First-principles data

potassium niobium oxide (K3NbO8) (space group I-42m), Ba at the K position (8-fold site), 1 in 12 by DFT (PBEsol) (remark: doubtful) => net spin magnetisation per cell 0.013 Bohr magnetons, maximum spin magnetic moment on a single atom 0.112 Bohr magnetons